Relaxed structures from a DFT study of interstitial Si near the interface of HfO2/SiO2 on Si(001)

They can include metastable forms and reference structures, such as a clean host or a free molecule. Learned potentials proposed many of the starting structures, and made any amorphous part.

A periodic cell (H4Hf33O130Si123, charge +2), relaxed in r2SCAN:
290
Lattice="10.8885 0 0 0 10.8885 0 1.0762 -0.3654 37.9438" pbc="T T T"
O 2.867 2.729 0.079
O 8.335 8.103 0.155
Si 4.04 3.86 0.279
Si 9.466 9.271 0.276
Si 1.608 1.737 0.405
Si 2.01 7.051 0.384
Si 4.112 9.378 0.39
Si 7.214 6.975 0.503
Si 7.521 1.804 0.579
Si 9.193 3.58 0.591
Si 0.254 8.154 1.542
Si 2.844 0.05 1.587
Si 5.682 2.788 1.644
Si 8.493 0.022 1.715
Si 3.041 5.463 1.714
Si 5.645 8.203 1.729
Si 0.12 2.772 1.836
Si 8.329 5.388 1.787
Si 4.284 1.377 2.959
Si 9.802 6.795 2.991
Si 1.552 9.538 2.984
Si 7.046 9.573 3.041
Si 6.945 4.107 3.146
Si 1.577 4.158 3.063
Si 4.363 6.805 3.115
Si 9.807 1.298 3.179
Si 5.645 0.032 4.371
Si 2.947 2.738 4.364
Si 8.37 2.709 4.423
Si 0.235 5.493 4.431
Si 2.934 8.193 4.368
Si 8.422 8.168 4.359
Si 5.668 5.471 4.52
Si 0.281 10.841 4.478
Si 4.306 9.543 5.748
Si 1.629 1.372 5.777
Si 7.004 1.366 5.764
Si 4.276 4.083 5.784
Si 9.754 4.091 5.76
Si 7.08 6.836 5.792
Si 1.594 6.85 5.766
Si 9.76 9.501 5.777
Si 2.975 0.016 7.145
Si 8.389 0.001 7.092
Si 0.236 2.729 7.115
Si 5.662 2.733 7.121
Si 8.416 5.449 7.148
Si 2.938 5.477 7.114
Si 0.233 8.164 7.146
Si 5.685 8.193 7.12
Si 4.34 1.38 8.503
Si 9.743 1.359 8.461
Si 1.59 4.117 8.464
Si 7.027 4.08 8.486
Si 4.321 6.811 8.477
Si 9.774 6.808 8.514
Si 1.598 9.528 8.489
Si 7.057 9.549 8.477
Si 5.726 0.027 9.839
Si 11.087 -0.018 9.817
Si 8.377 2.704 9.841
Si 2.978 2.787 9.811
Si 5.676 5.446 9.844
Si 2.98 8.179 9.849
Si 8.401 8.184 9.848
Si 11.129 5.442 9.856
Si 1.589 1.39 11.06
Si 4.341 4.1 11.247
Si 9.729 4.082 11.173
Si 1.61 6.81 11.201
Si 7.03 6.822 11.188
Si 4.393 9.546 11.175
Si 9.736 9.535 11.249
Si 7.053 1.349 11.27
Si 3.012 0.106 12.376
Si 11.095 2.661 12.436
Si 8.388 5.47 12.534
Si 5.697 2.721 12.63
Si 2.985 5.496 12.586
Si 5.729 8.188 12.596
Si 11.139 8.168 12.558
Si 8.362 -0.045 12.682
Si 1.571 4.026 13.738
Si 1.711 9.612 13.693
Si 4.311 1.321 13.937
Si 9.801 1.329 13.923
Si 9.773 6.802 13.924
Si 7.055 4.123 13.959
Si 4.294 6.914 13.981
Si 7.049 9.47 14.146
Si 0.586 0.171 15.11
Si 2.645 2.492 15.109
Si 10.962 5.164 15.08
Si 3.343 8.771 15.138
Si 8.732 2.985 15.169
Si 5.883 5.75 15.224
Si 5.142 10.395 15.212
Si 8.263 7.804 15.449
O 1.593 1.351 15.648
O 9.858 4.075 15.701
O 7.068 6.739 15.771
H 0.846 5.777 16.188
O 8.098 2.275 16.514
O 3.05 3.281 16.485
O 11.192 10.17 16.478
H 5.385 -0.092 16.631
O 5.109 5.306 16.602
O 2.566 8.635 16.616
O 8.94 7.99 16.968
Si 1.323 9.309 17.407
Si 7.893 2.777 18.023
Si 2.685 3.362 18.044
O 6.624 3.768 18.09
Si 5.362 4.774 18.079
O 10.108 5.814 18.063
Si 9.896 7.418 18.133
O 11.331 8.148 18.111
O 1.173 3.963 18.292
O 9.331 3.355 18.546
O 1.937 10.239 18.59
O 2.769 1.887 18.702
O 3.944 4.213 18.672
Si 10.559 4.413 18.736
O 7.452 1.56 18.979
O 5.863 5.949 19.119
Si 2.049 0.684 19.47
O 9.269 7.689 19.66
O 11.443 1.233 19.863
O 6.602 10.12 19.873
Si 7.51 0.544 20.198
O 9.095 0.2 20.442
O 10.58 4.619 20.362
Si 6.369 5.704 20.621
O 7.62 4.693 20.834
O 2.813 0.32 20.856
O 0.591 6.948 20.871
Si 10.357 1.009 20.997
O 2.526 4.971 21.129
Si 9.97 7.492 21.089
O 6.711 7.18 21.29
Hf 5.808 9.089 21.311
O 3.885 2.762 21.519
O 5.16 5.118 21.497
O 6.983 1.128 21.62
O 4.127 8 21.726
O 9.942 2.391 21.826
Si 3.841 4.317 21.842
Hf 9.291 4.37 21.775
Si 1.497 6.003 21.824
O 10.022 8.771 22.064
O 9.222 6.45 22.171
O 11.006 0.29 22.327
Hf 3.391 1.173 22.515
Si 2.854 7.664 22.638
O 4.863 10.416 22.646
O 7.209 9.345 22.714
O 0.669 5.16 22.988
O 2.31 9.212 23.099
O 1.758 2.186 23.305
Hf 7.486 7.297 23.281
Hf 11.228 9.418 23.439
Hf 6.727 0.577 23.505
O 3.672 4.591 23.499
O 5.108 1.828 23.67
Hf 10.474 1.741 23.828
O 6.883 5.36 23.828
O 9.247 4.309 23.933
O 8.443 1.78 23.964
O 3.363 7.248 24.185
O 5.771 7.686 24.23
Hf 1.951 3.897 24.441
Hf 4.397 9.279 24.38
O 11.431 7.752 24.61
Hf 10.274 5.987 24.749
O 10.664 -0.077 24.784
O 8.749 7.492 24.811
Hf 5.103 5.838 24.887
O 3.474 0.225 24.997
Hf 7.542 3.51 24.973
O 6.066 10.147 25.054
O 11.153 2.97 25.29
O 5.567 3.9 25.52
O 6.721 1.58 25.623
Hf 4.649 2.043 25.636
O 1.225 5.472 25.568
O 2.863 2.968 25.913
Hf 2.137 7.291 26.048
O 3.679 8.761 26.224
O 3.735 5.904 26.403
O 6.619 6.247 26.381
O 8.602 9.781 26.505
O 9.658 5.956 26.599
Hf 6.813 -0.217 26.883
O 1.423 0.78 26.929
O 7.914 3.741 26.878
Hf 8.249 7.594 26.855
O 1.204 9.117 26.858
Hf 10.476 10.484 26.891
Hf 2.969 10.477 27.019
O 9.895 1.5 27.122
O 4.732 0.765 27.296
Hf 0.908 2.688 27.294
O 6.557 8.782 27.613
Hf 6.537 4.97 27.959
O 9.952 7.902 28.038
O 1.999 6.919 28.083
O 10.365 3.944 28.216
O 7.269 1.14 28.301
O 4.958 3.644 28.295
O 2.26 3.756 28.325
Hf 8.842 2.538 28.456
Hf 3.389 5.446 28.479
O 7.998 6.219 28.61
Hf 9.931 5.857 28.828
O 5.195 6.378 28.858
O 2.681 9.751 28.94
O 10.561 10.327 28.907
Hf 11.696 8.506 29.017
Hf 5.587 1.928 29.229
O 0.884 1.881 29.361
O 7.289 3.528 29.445
Hf 5.746 8.325 29.433
O 5.394 10.47 29.634
O 3.714 1.522 29.847
O 11.099 6.908 30.112
O 9.27 1.917 30.314
Hf 2.333 2.968 30.251
O 2.933 5.062 30.36
O 7.349 8.185 30.41
Hf 10.871 0.487 30.648
Hf 3.621 10.379 30.566
O 9.522 4.707 30.738
O 4.375 8.485 30.899
O 11.711 9.36 30.911
O 5.812 2.54 31.224
Hf 7.91 3.268 31.47
O 1.923 0.871 31.59
O 1.022 3.707 31.657
Si 10.549 4.524 31.975
Si 7.686 8.392 31.981
O 3.462 3.361 32.095
O 7.036 4.952 32.083
O 9.15 7.821 32.207
Hf 11.141 7.874 32.214
O 9.843 0.125 32.306
O 2.378 7.213 32.255
O 7.445 9.946 32.318
Si 4.806 2.593 32.526
Hf 2.505 5.194 32.493
O 7.737 1.693 32.622
O 11.214 5.822 32.645
O 3.154 9.834 32.688
O 4.245 1.079 32.804
O 6.461 7.596 32.791
Si 8.361 0.248 32.955
Si 2.715 0.477 32.998
O 9.698 3.601 33.042
O 4.686 5.944 32.952
Hf 4.025 7.955 33.007
Si 6.339 5.94 33.128
O 5.429 3.297 33.842
O 11.158 8.749 33.954
O 1.894 0.791 34.302
O 2.411 5.206 34.427
O 7.152 5.831 34.524
O 8.216 0.064 34.562
Si 9.943 3.439 34.735
O 3.368 7.616 34.823
O 11.476 2.887 35.024
O 8.739 2.51 35.222
O 9.22 7.475 35.224
O 3.46 2.547 35.276
O 9.608 4.923 35.251
Si 1.928 1.971 35.443
Si 5.088 2.799 35.393
Si 10.711 8.151 35.395
O 6.161 1.56 35.522
Si 8.457 6.066 35.492
Si 2.397 6.45 35.474
Si 7.774 1.242 35.587
O 11.774 6.972 35.703
O 5.426 3.825 36.601
O 10.796 9.237 36.61
O 1.849 1.282 36.893
O 2.83 5.885 36.918
O 7.852 5.989 36.984
O 8.15 0.791 37.068
H 5.834 9.572 37.113
H 10.727 3.62 37.187
O 4.109 7.871 37.849

A periodic cell (H4Hf33O130Si123, charge +2), relaxed in r2SCAN:
290
Lattice="10.8885 0 0 0 10.8885 0 1.0762 -0.3654 37.9438" pbc="T T T"
O 2.863 2.724 0.08
O 8.326 8.099 0.16
Si 4.037 3.852 0.28
Si 9.463 9.26 0.286
Si 1.605 1.731 0.405
Si 2.002 7.038 0.382
Si 4.1 9.37 0.394
Si 7.207 6.968 0.504
Si 7.514 1.796 0.583
Si 9.183 3.572 0.596
Si 0.245 8.138 1.548
Si 2.832 0.041 1.591
Si 5.673 2.777 1.648
Si 8.482 0.012 1.719
Si 3.032 5.453 1.715
Si 5.632 8.193 1.73
Si 0.11 2.761 1.836
Si 8.316 5.379 1.79
Si 4.27 1.368 2.962
Si 9.787 6.784 2.996
Si 1.537 9.528 2.988
Si 7.031 9.564 3.042
Si 1.563 4.149 3.063
Si 6.93 4.098 3.15
Si 4.349 6.798 3.117
Si 9.793 1.291 3.183
Si 5.628 0.021 4.373
Si 2.93 2.728 4.365
Si 8.353 2.699 4.427
Si 0.218 5.481 4.434
Si 2.917 8.183 4.373
Si 8.404 8.157 4.36
Si 5.649 5.461 4.523
Si 0.262 10.831 4.482
Si 1.61 1.363 5.779
Si 6.984 1.356 5.767
Si 4.255 4.073 5.787
Si 9.735 4.082 5.764
Si 1.573 6.84 5.769
Si 7.06 6.827 5.795
Si 4.287 9.535 5.752
Si 9.738 9.49 5.781
Si 2.954 0.008 7.148
Si 8.364 -0.011 7.096
Si 0.215 2.717 7.118
Si 5.638 2.722 7.124
Si 2.913 5.464 7.118
Si 0.209 8.152 7.149
Si 5.664 8.182 7.124
Si 8.394 5.44 7.151
Si 9.719 1.347 8.461
Si 4.315 1.372 8.509
Si 1.564 4.106 8.472
Si 7.002 4.071 8.485
Si 4.295 6.801 8.476
Si 9.748 6.798 8.52
Si 1.573 9.519 8.488
Si 7.03 9.54 8.485
Si 5.696 0.015 9.849
Si 11.06 -0.031 9.819
Si 8.35 2.691 9.836
Si 2.949 2.774 9.82
Si 5.647 5.436 9.843
Si 2.952 8.168 9.845
Si 11.101 5.431 9.865
Si 8.374 8.174 9.855
Si 1.558 1.374 11.068
Si 9.693 4.065 11.175
Si 1.583 6.805 11.202
Si 6.993 6.812 11.19
Si 4.355 9.533 11.181
Si 7.029 1.341 11.271
Si 4.311 4.095 11.251
Si 9.711 9.524 11.254
Si 2.969 0.082 12.391
Si 11.057 2.642 12.44
Si 8.346 5.453 12.529
Si 5.67 2.715 12.626
Si 2.956 5.496 12.59
Si 5.689 8.175 12.601
Si 11.112 8.157 12.568
Si 8.337 -0.053 12.684
Si 1.531 4.023 13.722
Si 1.671 9.596 13.732
Si 4.285 1.308 13.923
Si 9.771 1.312 13.941
Si 9.734 6.782 13.91
Si 7.012 4.12 13.966
Si 4.255 6.914 14.003
Si 7.014 9.462 14.136
Si 2.623 2.492 15.073
Si 10.921 5.149 15.074
Si 0.559 0.167 15.154
Si 8.688 2.975 15.165
Si 5.841 5.747 15.245
Si 3.318 8.778 15.176
Si 5.12 10.397 15.215
Si 8.227 7.795 15.423
O 1.571 1.363 15.63
O 9.822 4.057 15.703
O 7.036 6.732 15.776
H 0.807 5.771 16.175
O 3.036 3.284 16.444
O 8.025 2.263 16.494
H 5.374 -0.078 16.628
O 5.062 5.331 16.63
O 11.213 10.222 16.567
O 2.574 8.682 16.677
O 8.93 8.003 16.923
Si 1.321 9.32 17.483
Si 7.804 2.743 18.008
Si 2.609 3.342 17.988
O 10.039 5.797 18.026
O 6.543 3.744 18.087
Si 5.278 4.749 18.096
Si 9.862 7.407 18.094
O 11.305 8.126 18.102
O 1.089 3.926 18.198
O 9.246 3.322 18.53
O 2.675 1.863 18.637
O 3.853 4.177 18.658
Si 10.487 4.382 18.681
O 1.915 10.193 18.734
O 7.315 1.506 18.922
O 5.762 5.884 19.186
Si 2.039 0.7 19.528
O 9.197 7.689 19.603
O 6.523 10.035 19.877
O 11.434 1.203 19.966
Si 7.411 0.487 20.142
O 9.016 0.234 20.349
O 10.576 4.58 20.299
Si 6.325 5.559 20.652
O 7.657 4.655 20.786
O 11.41 6.963 20.805
O 2.925 0.528 20.886
Si 10.252 1.005 21.005
Si 9.9 7.492 21.029
O 2.655 5.28 21.117
Hf 5.73 8.998 21.325
O 5.234 4.655 21.447
O 6.534 7.035 21.38
O 6.889 1.061 21.574
O 3.951 8.073 21.583
Hf 9.323 4.377 21.745
O 9.903 2.402 21.837
Si 1.489 6.163 21.823
Si 3.771 4.501 22.005
O 9.891 8.748 22.028
O 9.165 6.439 22.099
O 3.187 3.034 22.333
O 10.728 0.251 22.367
Si 2.721 7.94 22.604
Hf 3.258 0.98 22.745
O 7.18 9.281 22.686
O 4.809 10.283 22.757
O 0.689 5.156 22.889
O 2.057 9.468 22.871
Hf 7.527 7.271 23.277
Hf 11.04 9.403 23.45
Hf 6.711 0.557 23.466
O 1.559 1.793 23.558
O 5.06 1.751 23.639
O 3.694 5.065 23.575
O 6.914 5.34 23.832
Hf 10.384 1.731 23.872
O 8.332 1.816 23.914
O 9.263 4.312 23.919
Hf 2.002 3.775 24.194
O 5.77 7.632 24.227
O 3.236 7.663 24.176
O 11.409 7.762 24.625
Hf 4.556 9.272 24.582
O 10.525 -0.086 24.815
Hf 10.374 5.913 24.783
O 8.782 7.455 24.818
Hf 5.16 5.817 24.936
O 3.528 0.195 25.036
Hf 7.562 3.532 24.971
O 6.271 10.114 25.081
O 11.163 3.12 25.231
O 1.379 5.477 25.437
O 5.582 3.88 25.466
Hf 4.693 2.034 25.646
O 6.718 1.587 25.657
O 2.918 3.014 25.745
Hf 2.159 7.326 26.017
O 3.79 6.015 26.404
O 6.707 6.225 26.416
O 3.784 8.789 26.404
O 9.773 5.962 26.63
O 8.674 9.779 26.587
Hf 6.901 -0.209 26.934
O 1.474 0.849 26.887
O 7.946 3.749 26.89
Hf 8.324 7.593 26.868
O 1.252 9.167 26.86
Hf 10.536 10.537 26.906
O 9.94 1.566 27.063
Hf 2.997 10.504 27.099
Hf 0.952 2.765 27.193
O 4.762 0.794 27.323
O 6.615 8.775 27.616
Hf 6.612 4.996 28.02
O 1.997 6.928 28.071
O 10.009 7.909 28.071
O 2.348 3.749 28.247
O 10.44 3.967 28.217
O 7.343 1.164 28.328
O 5.024 3.658 28.27
Hf 3.415 5.48 28.446
Hf 8.917 2.568 28.463
O 8.08 6.238 28.639
Hf 10.013 5.875 28.852
O 5.231 6.384 28.875
O 10.594 10.364 28.915
Hf 0.837 8.528 29.039
O 2.677 9.804 29.005
Hf 5.637 1.957 29.216
O 0.913 1.91 29.342
Hf 5.778 8.335 29.426
O 7.352 3.543 29.456
O 5.441 10.478 29.611
O 3.764 1.548 29.841
O 11.162 6.923 30.143
Hf 2.362 2.986 30.205
O 9.313 1.94 30.328
O 2.923 5.081 30.316
O 7.374 8.19 30.412
Hf 3.693 10.416 30.594
Hf 10.911 0.515 30.656
O 9.571 4.716 30.74
O 4.417 8.512 30.905
O 11.693 9.374 30.933
O 5.858 2.552 31.216
Hf 7.955 3.274 31.482
O 1.96 0.877 31.581
O 1.065 3.706 31.651
Si 10.594 4.523 31.978
Si 7.715 8.398 31.982
O 3.507 3.386 32.053
O 7.071 4.964 32.077
O 9.174 7.815 32.213
Hf 11.164 7.879 32.226
O 9.881 0.158 32.318
O 2.41 7.226 32.251
O 7.488 9.956 32.31
Si 4.837 2.61 32.506
Hf 2.541 5.204 32.475
O 7.761 1.701 32.63
O 11.254 5.821 32.652
O 3.189 9.847 32.699
O 4.269 1.093 32.775
O 6.488 7.609 32.795
O 4.715 5.953 32.933
Si 8.396 0.259 32.958
Si 2.738 0.49 32.995
O 9.731 3.603 33.04
Hf 4.053 7.964 33.011
Si 6.367 5.949 33.12
O 5.443 3.307 33.835
O 11.172 8.762 33.965
O 1.91 0.802 34.294
O 2.446 5.205 34.41
O 7.168 5.832 34.521
O 8.239 0.064 34.563
Si 9.964 3.442 34.737
O 3.395 7.612 34.823
O 11.497 2.896 35.028
O 8.761 2.509 35.22
O 9.622 4.925 35.25
O 9.237 7.474 35.228
O 3.477 2.545 35.271
Si 1.944 1.975 35.442
Si 5.104 2.802 35.385
Si 10.728 8.149 35.398
O 6.179 1.565 35.506
Si 8.471 6.066 35.493
Si 2.418 6.444 35.464
Si 7.791 1.244 35.583
O 11.794 6.967 35.685
O 5.434 3.818 36.604
O 10.811 9.224 36.623
O 1.857 1.278 36.887
O 2.836 5.874 36.912
O 7.857 5.984 36.98
O 8.152 0.793 37.066
H 5.82 9.567 37.117
H 10.714 3.61 37.19
O 4.095 7.865 37.851

A periodic cell (H4Hf33O130Si123, charge +2), relaxed in r2SCAN:
290
Lattice="10.8885 0 0 0 10.8885 0 1.0762 -0.3654 37.9438" pbc="T T T"
O 2.871 2.709 0.084
O 8.337 8.083 0.167
Si 4.042 3.841 0.273
Si 9.469 9.249 0.28
Si 1.608 1.72 0.402
Si 2.011 7.028 0.375
Si 4.113 9.357 0.39
Si 7.214 6.953 0.503
Si 7.523 1.785 0.57
Si 9.195 3.561 0.591
Si 0.258 8.131 1.542
Si 2.843 0.029 1.585
Si 5.685 2.768 1.641
Si 8.493 0.004 1.713
Si 3.042 5.443 1.711
Si 5.645 8.182 1.731
Si 0.121 2.752 1.836
Si 8.328 5.366 1.788
Si 4.286 1.356 2.955
Si 9.804 6.773 2.991
Si 1.553 9.516 2.985
Si 7.047 9.553 3.04
Si 1.579 4.138 3.061
Si 6.946 4.085 3.147
Si 4.362 6.785 3.115
Si 9.806 1.279 3.18
Si 5.646 0.011 4.37
Si 2.95 2.716 4.361
Si 8.371 2.688 4.426
Si 0.236 5.471 4.432
Si 8.424 8.147 4.356
Si 2.935 8.172 4.371
Si 5.667 5.45 4.52
Si 0.281 10.82 4.478
Si 4.309 9.523 5.75
Si 7.004 1.343 5.767
Si 1.632 1.351 5.775
Si 4.276 4.06 5.784
Si 9.757 4.071 5.763
Si 1.594 6.828 5.769
Si 7.082 6.816 5.791
Si 9.76 9.478 5.778
Si 2.978 -0.002 7.146
Si 8.389 -0.024 7.095
Si 0.241 2.707 7.117
Si 5.663 2.712 7.123
Si 8.418 5.43 7.15
Si 2.938 5.452 7.116
Si 0.233 8.142 7.149
Si 5.689 8.172 7.122
Si 9.747 1.335 8.459
Si 4.342 1.36 8.509
Si 1.593 4.094 8.473
Si 7.03 4.059 8.485
Si 4.324 6.787 8.474
Si 9.774 6.788 8.52
Si 1.6 9.508 8.488
Si 7.059 9.525 8.486
Si 5.727 0.006 9.847
Si 11.09 -0.039 9.819
Si 8.382 2.679 9.835
Si 2.983 2.764 9.824
Si 5.679 5.426 9.844
Si 2.983 8.156 9.841
Si 11.13 5.42 9.864
Si 8.404 8.161 9.861
Si 1.59 1.364 11.069
Si 9.726 4.052 11.175
Si 1.616 6.793 11.199
Si 7.027 6.794 11.198
Si 4.389 9.518 11.175
Si 7.064 1.33 11.271
Si 4.35 4.084 11.256
Si 9.745 9.517 11.257
Si 3.003 0.065 12.383
Si 11.095 2.639 12.444
Si 8.38 5.428 12.54
Si 5.715 2.704 12.634
Si 2.993 5.489 12.589
Si 11.149 8.148 12.565
Si 5.727 8.168 12.6
Si 8.374 -0.057 12.689
Si 1.575 4.016 13.73
Si 1.71 9.582 13.731
Si 4.326 1.286 13.91
Si 9.813 1.31 13.947
Si 9.773 6.767 13.904
Si 7.062 4.092 13.999
Si 4.293 6.905 13.999
Si 7.057 9.452 14.137
Si 0.598 0.156 15.149
Si 2.67 2.468 15.061
Si 10.972 5.154 15.081
Si 8.763 2.967 15.21
Si 5.879 5.737 15.239
Si 3.36 8.77 15.177
Si 5.162 10.385 15.213
Si 8.271 7.777 15.418
O 1.61 1.352 15.632
O 9.887 4.066 15.754
O 7.074 6.722 15.772
H 0.844 5.794 16.185
O 3.109 3.248 16.434
H 5.411 -0.08 16.625
O 8.188 2.246 16.577
O 5.093 5.331 16.623
O 11.245 10.211 16.559
O 2.621 8.689 16.68
O 8.983 7.957 16.919
Si 1.362 9.323 17.48
Si 2.712 3.304 17.979
O 6.653 3.786 18.032
Si 7.893 2.763 18.064
Si 5.357 4.749 18.081
O 10.123 5.802 18.135
Si 9.909 7.424 18.118
O 11.359 8.118 18.095
O 1.193 3.933 18.206
O 3.947 4.139 18.648
O 2.735 1.843 18.653
O 9.327 3.354 18.66
Si 10.593 4.364 18.669
O 1.932 10.199 18.734
O 7.371 1.58 19.009
O 5.823 5.874 19.175
Si 2.059 0.696 19.545
O 9.23 7.745 19.6
O 11.452 1.244 19.935
O 6.534 10.132 19.925
Si 7.46 0.546 20.226
O 9.062 0.232 20.378
O 10.82 4.514 20.364
Si 6.302 5.554 20.674
O 11.414 6.894 20.756
O 2.898 0.496 20.916
O 7.627 4.624 20.86
Si 10.306 1.004 21.015
Si 9.933 7.514 21.029
O 2.596 5.293 21.063
Si 1.018 5.452 21.247
Hf 5.751 9.039 21.338
O 5.151 4.67 21.397
O 6.495 7.03 21.372
O 6.995 1.159 21.65
O 3.941 8.18 21.684
O 9.927 2.4 21.845
Hf 9.242 4.323 21.9
Si 3.7 4.493 21.984
O 9.161 6.439 22.04
O 10.025 8.757 22.013
O 3.061 3.043 22.248
O 10.858 0.244 22.342
Si 2.603 8.07 22.589
O 7.226 9.23 22.646
O 11.425 4.935 22.735
O 4.936 10.432 22.708
Hf 3.253 0.984 22.782
Hf 7.47 7.278 23.277
O 2.453 9.809 23.303
Hf 11.281 9.359 23.374
Hf 6.636 0.665 23.539
O 3.639 5.023 23.549
O 1.561 1.794 23.631
O 5.003 1.891 23.675
O 6.771 5.351 23.786
Hf 10.404 1.627 23.928
O 9.126 4.455 23.917
O 8.361 1.909 23.956
Hf 1.942 3.78 24.186
O 3.201 7.559 24.151
O 5.72 7.703 24.209
Hf 4.392 9.314 24.455
O 11.34 7.821 24.716
O 10.573 -0.179 24.792
Hf 10.321 5.973 24.8
O 8.719 7.43 24.822
Hf 5.058 5.894 24.889
Hf 7.475 3.579 24.979
O 6.166 10.14 25.042
O 3.599 0.319 25.129
O 11.073 3.139 25.206
O 1.338 5.502 25.324
O 5.528 3.967 25.54
O 6.657 1.621 25.618
Hf 4.629 2.114 25.737
O 2.823 3.053 25.78
Hf 2.124 7.347 26.006
O 3.708 8.819 26.318
O 3.731 6.017 26.411
O 6.659 6.251 26.385
O 9.748 5.962 26.629
O 8.612 9.775 26.554
Hf 6.821 -0.235 26.888
O 1.436 0.84 26.873
O 7.922 3.757 26.874
Hf 8.26 7.595 26.863
O 1.228 9.168 26.901
Hf 10.488 10.498 26.883
O 9.908 1.541 27.031
Hf 2.972 10.518 27.096
Hf 0.908 2.756 27.178
O 4.751 0.811 27.377
O 6.559 8.772 27.616
Hf 6.54 4.977 27.956
O 1.937 6.911 28.063
O 9.95 7.91 28.069
O 4.982 3.597 28.22
O 10.39 3.955 28.204
O 7.31 1.142 28.279
O 2.29 3.752 28.255
Hf 8.87 2.543 28.434
Hf 3.352 5.483 28.442
O 8.02 6.21 28.604
Hf 9.955 5.864 28.848
O 5.184 6.364 28.859
O 10.557 10.357 28.903
Hf 11.683 8.524 29.031
O 2.668 9.784 29.003
Hf 5.613 1.921 29.206
O 0.884 1.897 29.332
O 7.303 3.522 29.427
Hf 5.749 8.311 29.435
O 5.426 10.462 29.64
O 3.733 1.532 29.85
O 11.11 6.914 30.136
Hf 2.333 2.971 30.201
O 9.272 1.928 30.303
O 2.903 5.068 30.322
O 7.348 8.157 30.416
Hf 10.877 0.507 30.64
Hf 3.667 10.402 30.595
O 9.531 4.706 30.736
O 4.391 8.489 30.91
O 11.661 9.366 30.924
O 5.823 2.548 31.212
Hf 7.911 3.266 31.455
O 1.924 0.866 31.583
O 1.031 3.697 31.638
Si 10.559 4.512 31.97
Si 7.688 8.387 31.984
O 3.469 3.37 32.062
O 7.047 4.955 32.079
O 2.381 7.212 32.249
O 9.147 7.81 32.223
Hf 11.137 7.868 32.215
O 9.851 0.152 32.306
O 7.458 9.947 32.299
Si 4.806 2.598 32.503
Hf 2.506 5.189 32.47
O 7.734 1.697 32.617
O 11.222 5.809 32.644
O 3.159 9.834 32.698
O 4.24 1.08 32.775
O 6.464 7.6 32.804
Si 8.366 0.254 32.943
O 4.692 5.942 32.94
Si 2.708 0.478 32.992
O 9.709 3.589 33.038
Hf 4.026 7.949 33.007
Si 6.344 5.94 33.124
O 5.42 3.291 33.832
O 11.16 8.742 33.962
O 1.893 0.789 34.3
O 2.418 5.194 34.409
O 7.15 5.822 34.525
O 8.213 0.058 34.551
Si 9.946 3.431 34.728
O 3.37 7.603 34.825
O 11.478 2.883 35.031
O 8.745 2.5 35.221
O 9.608 4.912 35.249
O 9.221 7.464 35.234
O 3.46 2.538 35.278
Si 1.928 1.965 35.442
Si 5.088 2.791 35.381
Si 10.715 8.135 35.396
O 6.163 1.555 35.513
Si 8.457 6.054 35.49
Si 2.399 6.431 35.462
Si 7.775 1.234 35.577
O 11.776 6.952 35.7
O 5.425 3.81 36.598
O 10.803 9.215 36.618
O 1.85 1.27 36.892
O 2.832 5.864 36.91
O 7.854 5.971 36.985
O 8.147 0.779 37.06
H 5.837 9.553 37.115
H 10.732 3.609 37.19
O 4.111 7.849 37.849
